Q: What does r2SCAN give for an In atom (bonded to 5 O at 2.04 to 2.22 Å) (the higher in coupling of 2 such) in In2O3 with an amorphous structure (pristine structure from quench run 1) (remark: such values missed their lab check, which had only other elements; a learned potential made the glass)?
A: The ¹¹⁵In quadrupolar coupling constant C_Q is 178 MHz and the η (EFG) is 0.51.

Q: What does r2SCAN give for an In atom (bonded to 6 O at 2.12 to 2.33 Å) in a-InGaZnO4 obtained at a quenching rate of 270 K ps⁻¹ (pristine structure from quench run 5) (remark: such values missed their lab check, which had only other elements; a learned potential made the glass)?
A: The ¹¹⁵In quadrupolar coupling constant C_Q is -199 MHz and the η (EFG) is 0.30.

Task: estimate the r2SCAN result for an In atom (bonded to 6 O; to 7 O without the defect; 3.04 Å from the defect) at interstitial H (charge -1; as H on metal; nearest metals In at 2.0 Å, In at 2.0 Å, In at 2.8 Å, In at 2.9 Å and In at 3.0 Å) in amorphous In-Ga-Zn-O (In:Ga:Zn = 3:1:1) (remark: such values missed their lab check, which had only other elements; a learned potential made the glass; usually not the lowest form at this charge; includes a lasting rearrangement of the glass).
Answer: ¹¹⁵In quadrupolar coupling constant C_Q 144 MHz and η (EFG) 0.86

Q: What does HSE06 on r²SCAN geometries give for an In atom (bonded to 5 O; 3.31 Å from the defect) at an O vacancy holding one H (charge -1; as H on metal; the missing O was bonded to 3 In and 1 Zn; nearest metals Ga at 1.7 Å, In at 1.7 Å, In at 2.5 Å, In at 2.9 Å and Zn at 3.2 Å) in amorphous In-Ga-Zn-O (In:Ga:Zn = 4:1:1) (remark: such values missed their lab check, which had only other elements; a learned potential made the glass; metals trap two of the electrons, and in HSE06 such forms are almost never as stable as charge +1; the sign means little, as η is near 1)?
A: The ¹¹⁵In quadrupolar coupling constant C_Q is 69 MHz.

Task: estimate the r2SCAN result for an In atom (bonded to 6 O; 3.67 Å from the defect) at an O vacancy holding one H (charge +1; as H on metal; the missing O was bonded to 1 In, 1 Ga and 1 Zn; nearest metals Ga at 1.7 Å, Zn at 2.1 Å, In at 2.1 Å, In at 3.6 Å and In at 3.8 Å) in amorphous In-Ga-Zn-O (In:Ga:Zn = 2:1:1) (remark: such values missed their lab check, which had only other elements; a learned potential made the glass).
Answer: ¹¹⁵In quadrupolar coupling constant C_Q -111 MHz and η (EFG) 0.82

Task: estimate the HSE06 on r²SCAN geometries result for an In atom (bonded to 6 O; 2.99 Å from the defect) at interstitial H (charge -1; as a hydroxyl; nearest metals Zn at 2.3 Å, Zn at 2.3 Å, Ga at 2.5 Å, Ga at 2.8 Å and In at 3.0 Å) in amorphous In-Ga-Zn oxide (In:Ga:Zn = 1:1:2) (remark: such values missed their lab check, which had only other elements; a learned potential made the glass; metals trap two of the electrons, and in HSE06 such forms are almost never as stable as charge +1).
Answer: ¹¹⁵In quadrupolar coupling constant C_Q -206 MHz

Q: What does HSE06 on r²SCAN geometries give for an In atom (bonded to 5 O and 1 H; to 5 O without the defect; 2.03 Å from the defect) at interstitial H (charge -1; as H on metal; nearest metals Zn at 1.6 Å, In at 2.0 Å, In at 3.3 Å, Ga at 3.4 Å and In at 3.6 Å) in amorphous In-Ga-Zn-O (In:Ga:Zn = 2:2:1) (remark: such values missed their lab check, which had only other elements; a learned potential made the glass; usually not the lowest form at this charge; includes a lasting rearrangement of the glass)?
A: The ¹¹⁵In quadrupolar coupling constant C_Q is -200 MHz.

Q: What does LAK on r²SCAN geometries give for an In atom (bonded to 5 O at 2.04 to 2.23 Å) in amorphous In-Zn-O with In:Zn = 2:1 (pristine structure from quench run 1) (remark: such values missed their lab check, which had only other elements; a learned potential made the glass; the sign means little, as η is near 1)?
A: The ¹¹⁵In quadrupolar coupling constant C_Q is -251 MHz.

Q: What does HSE06 on r²SCAN geometries give for an In atom (bonded to 5 O; 3.28 Å from the defect) at an O vacancy holding two H (charge 0; as two H on metals; the missing O was bonded to 3 In; nearest metals In at 2.0 Å, In at 2.1 Å, In at 2.3 Å, In at 2.8 Å and In at 3.3 Å) in amorphous In-Zn-O with In:Zn = 5:1 (remark: such values missed their lab check, which had only other elements; a learned potential made the glass)?
A: The ¹¹⁵In quadrupolar coupling constant C_Q is 181 MHz.

Task: estimate the HSE06 on r²SCAN geometries result for an In atom (bonded to 6 O at 2.11 to 2.39 Å) in amorphous In-Ga-O with In:Ga = 1:1 (pristine structure from quench run 4) (remark: such values missed their lab check, which had only other elements; a learned potential made the glass).
Answer: ¹¹⁵In quadrupolar coupling constant C_Q 60 MHz

Q: What does r2SCAN give for an In atom (bonded to 6 O at 2.08 to 2.24 Å) in amorphous In-Ga oxide (In:Ga = 3:1) (defect-free, quenched sample 3) (remark: such values missed their lab check, which had only other elements; a learned potential made the glass)?
A: The ¹¹⁵In quadrupolar coupling constant C_Q is -184 MHz and the η (EFG) is 0.83.

Q: What does LAK on r²SCAN geometries give for an In atom (bonded to 5 O and 1 H; to 5 O without the defect; 2.36 Å from the defect) at an O vacancy holding one H (charge +1; as H on metal; the missing O was bonded to 4 In; nearest metals In at 2.1 Å, In at 2.2 Å, In at 2.2 Å, In at 2.4 Å and Zn at 3.5 Å) in amorphous In-Zn-O with In:Zn = 1:1 (remark: such values missed their lab check, which had only other elements; a learned potential made the glass)?
A: The ¹¹⁵In quadrupolar coupling constant C_Q is 158 MHz.